Calculated properties

| compound | symmetry | case | method | remark | result |
|---|---|---|---|---|---|
| Ta2C | P-3m1 | Ga migration by the vacancy mechanism, on Ta's site, paired with a vacancy of Ta, rich limits set by the pure elements or spontaneous vacancies, ignoring other compounds | optB86b-vdW on r2SCAN geometries | the same calculation in r2SCAN missed its lab check; diffusion in real samples may be far faster | activation energy of diffusion with equilibrium vacancies (Ta-rich) 8.22 eV; activation energy of diffusion with equilibrium vacancies (C-rich) 7.22 eV |
| Ru | P63/mmc | Ir migration by the vacancy mechanism, on Ru's site, paired with a vacancy of Ru | PBEsol on r2SCAN geometries | the same calculation in r2SCAN missed its lab check on differences between solutes | activation energy of diffusion with equilibrium vacancies 5.57 eV; activation energy of diffusion at a fixed vacancy concentration 2.53 eV |
| iridium monosilicide | Pnma, orthorhombic | Co diffusion by exchange with a vacancy, at an Ir lattice site with a paired Ir vacancy, cell axes ordered b < a < c, rich limits bounded by the pure elements or by spontaneously forming vacancies, no competing compounds included | DFT-r2SCAN | this method missed its lab check; diffusion in real samples may be far faster | activation energy of diffusion with equilibrium vacancies (Ir-rich) 4.71 eV; activation energy of diffusion with equilibrium vacancies (Si-rich) 3.25 eV |
| palladium silicide | P-62m, hexagonal | Fe diffusion by exchange with a vacancy, at a Pd lattice site with a paired Pd vacancy, rich limits bounded by the pure elements or by spontaneously forming vacancies, no competing compounds included | PBEsol on r2SCAN geometries | the same calculation in r2SCAN missed its lab check; a lower path may be missing; diffusion in real samples may be far faster | activation energy of diffusion with equilibrium vacancies (Pd-rich) 2.73 eV; activation energy of diffusion with equilibrium vacancies (Si-rich) 1.58 eV |